Simulation summary

r²SCAN+U gives ZnFeCrO4 spinel [#74] a heat of formation of -1.98 eV/atom.
r2SCAN meta-GGA predicts that Ba2Ag(BO3)2 [#12] has a heat of formation of -2.48 eV/atom.
r2SCAN meta-GGA predicts that Zr3S [Cmcm] has a heat of formation of -0.91 eV/atom.
r²SCAN+rVV10 predicts that ZrWMoO8 [P3m1] has a heat of formation of -2.59 eV/atom.
r2SCAN meta-GGA gives the gadolinium phosphide GdP5 [#11] a heat of formation of -0.64 eV/atom.
r2SCAN meta-GGA gives CuRh(SO4)2 [#12] a heat of formation of -1.14 eV/atom.
r2SCAN meta-GGA predicts that SrAl2S4 [Cccm] has a heat of formation of -1.69 eV/atom.
Experiment gives Pb3O4 (P42/mbc) a formation enthalpy of -718.4 kJ/mol (298.15 K). r2SCAN meta-GGA gives red lead [#55] a heat of formation of -1.13 eV/atom.